Simulation summary

Mg<sub>2</sub>VI<sub>6</sub> in C2/m, two-dimensional structure, 1L nanosheet by r2SCAN+rVV10 → electron band mass 1.53 m_0
V<sub>4</sub>Mo<sub>3</sub>Co in P4/mmm, Nb<sub>Mo</sub> defect (8-fold site), 1/12 substitution by DFT (r2SCAN) → lattice parameter along the a axis 3.040 Å, c 11.99 Å, doped-site bond distance d<sub>avg</sub>, averaged over the 8 nearest neighbours 2.681 Å, per-atom volume change ΔV/V<sub>0</sub> 0.560 %
NaCl-type YbAs by HSE12s → mean density of states in a window of roughly ±0.4 eV centred on E<sub>F</sub> 0.911 states/eV per atom
SiTe in R-3m, two-dimensional structure, 3L by r2SCAN+rVV10 → mean density of states in a window of roughly ±0.2 eV centred on E<sub>F</sub> 0.103 states/eV per atom
HgZn<sub>5</sub>Se<sub>3</sub>Te<sub>3</sub> in P3m1, Se<sub>Zn</sub><sup>0</sup> defect (site 3 of 5), 36-site supercell by M08-SO → theoretical widest band gap in the vicinity of the Fermi level 2.861 eV, theoretical electronic gap between occupied and empty levels 2.861 eV
Sn<sub>4</sub>S<sub>3</sub>Se<sub>4</sub>Te in Pm, S<sub>Sn</sub><sup>0</sup> defect (next to 4 S and 2 Se), 24 atoms per supercell, pure elements as reference by HSE06+D3(BJ) (remark: doubtful: it includes the strain energy of another functional's geometry) → defect formation energy 2.79 eV
Be<sub>12</sub>Pd in I4/mmm by HSEsol → mean density of states in a window of roughly ±0.4 eV centred on E<sub>F</sub> 0.127 states/eV per atom
Ba<sub>2</sub>Sr<sub>6</sub>Ca in C2/m by hybrid DFT (HSE06) (remark: doubtful: it includes the strain energy of another functional's geometry) → heat of formation 0.01 eV/atom
Ca<sub>2</sub>AgAuAs<sub>2</sub>, (11-20) surface slab, ~9 Å thick, outermost Ag replaced by Li by DFT (PBEsol) → average nearest-neighbor distance ⟨d<sub>NN</sub>⟩ 2.629 Å, geometric thickness (center to center of the outermost atoms) 7.185 Å, nearest-neighbour separation between a substitutional atom and the host film 2.444 Å
Ta<sub>4</sub>TiC<sub>5</sub> in Immm, (010) face, 8.8 Å thick layer by vdW-DF-C09 → mean density of states in a window of roughly ±0.2 eV centred on E<sub>F</sub> 0.311 states/eV per atom
Rh<sub>4</sub>InSn<sub>6</sub> in I-42m, (100) face, 10.3 Å thick layer by PET-MAD-S 1.6 (machine-learned potential) → surface formation energy 1.38 J m⁻²
MgZrRh in P4/nmm, (100) surface, 9.7 Å film by r2SCAN+D3(BJ)-ATM → theoretical electronic band gap 0.00 eV